{"compound": "O vacancy in the vicinity of the a-InGa3Zn2O8/a-Al2O3 interface", "system": "site with 2 Ga and 2 Zn neighbors in amorphous InGa3Zn2O8, 5.0 Å away from interface 1", "method": "TASK", "remark": "one site in one model; includes a wider rearrangement of the stack; not converged with the cell's size; a lower structure may be missing; the same calculation in HSE06 missed its lab check", "Et − Ev (+2/0), a-InGa3Zn2O8 [eV]": 1.60}